Q: What does MACE-MPA-0 (machine-learned potential) give for the tetragonal Mo1 Nb2(001) surface (I4/mmm) (4.9 Å film)?
A: The surface energy per unit area is 2.09 J m-2.